HSE06 predicts that ilmenite-type ZnSiO3 in R-3 (+2.4% uniaxial strain along [0001]) has an average electron effective mass of 0.36 m_0.
LAK gives LiAlSiGeO6 in P2 an average electron effective mass of 0.51 m_0.